Computed values

Task: estimate the DFT (PBEsol) result for antipolar orthorhombic (Pbca) ZrO2 (stress-free).
Answer: smallest pseudocubic lattice constant 5.022 Å, b_pc (a_pc ≤ b_pc ≤ c_pc) 5.071 Å and pseudocubic long-axis length 5.248 Å

Task: estimate the r2SCAN+rVV10 result for the antipolar Pbca phase of Hf0.5Zr0.5O2 with 3.12% of the cations replaced by La, another 3.12% by Ga and 1.56% of the O atoms removed for charge compensation (fully relaxed, single Hf15Zr15LaGaO63 SQS) (remark: not checked against measurements).
Answer: smallest pseudocubic lattice constant 5.015 Å, b_pc (a_pc ≤ b_pc ≤ c_pc) 5.078 Å and pseudocubic long-axis length 5.239 Å

Task: estimate the DFT (r2SCAN) result for HfO2:Al,Ta (6.25 and 6.25 cat%, respectively) in the monoclinic P21/c phase (lattice-matched to the polar phase's (001) plane under -2% biaxial strain, own minimum-energy orientation, cation disorder from a single Hf28Al2Ta2O64 SQS) (remark: not checked against measurements).
Answer: smallest pseudocubic lattice constant 4.891 Å, b_pc (a_pc ≤ b_pc ≤ c_pc) 5.151 Å and pseudocubic long-axis length 5.332 Å

Task: estimate the DFT (PBEsol) result for Ti-doped polar orthorhombic HfO2 (Pca2₁) with Ti on 6.25% of cation sites (lattice-matched to the polar phase's (001) plane under -3% biaxial strain, own minimum-energy orientation, cation disorder from a single Hf30Ti2O64 SQS) (remark: not checked against measurements).
Answer: smallest pseudocubic lattice constant 4.849 Å, b_pc (a_pc ≤ b_pc ≤ c_pc) 5.062 Å and pseudocubic long-axis length 5.270 Å

Task: estimate the hybrid DFT (HSE06) result for O-deficient, Ba-doped monoclinic HfO2 (P21/c), 6.25% of cation sites holding Ba and 3.12% of O sites empty for charge neutrality (fully relaxed, single Hf30Ba2O62 SQS) (remark: not checked against measurements).
Answer: smallest pseudocubic lattice constant 5.150 Å, b_pc (a_pc ≤ b_pc ≤ c_pc) 5.168 Å and pseudocubic long-axis length 5.382 Å

Task: estimate the hybrid DFT (HSE06) result for tetragonal (P42/nmc) Hf0.5Zr0.5O2 with Pb on 3.12% of the cation sites and compensating vacancies on 1.56% of the O sites (stress-free, one quasi-random Zr16Hf15PbO63 cell) (remark: not checked against measurements; the tetragonal cell is distorted, and is tetragonal only on average).
Answer: smallest pseudocubic lattice constant 5.095 Å, b_pc (a_pc ≤ b_pc ≤ c_pc) 5.096 Å and pseudocubic long-axis length 5.229 Å

Q: What does DFT (PBEsol) give for Ge-doped polar orthorhombic ZrO2 (Pca2₁) with Ge on 6.25% of cation sites (lattice-matched to the polar phase's (111) plane under 0% biaxial strain, own minimum-energy orientation, cation disorder from a single Zr30Ge2O64 SQS) (remark: not checked against measurements)?
A: The smallest pseudocubic lattice constant is 5.023 Å, the b_pc (a_pc ≤ b_pc ≤ c_pc) is 5.050 Å and the pseudocubic long-axis length is 5.288 Å.

Q: What does DFT (PBEsol) give for monoclinic (P21/c) ZrO2 with Nb on 6.25% of the cation sites and N on 3.12% of the anion sites (stress-free, one quasi-random Zr30Nb2O62N2 cell) (remark: not checked against measurements)?
A: The smallest pseudocubic lattice constant is 5.119 Å, the b_pc (a_pc ≤ b_pc ≤ c_pc) is 5.197 Å and the pseudocubic long-axis length is 5.297 Å.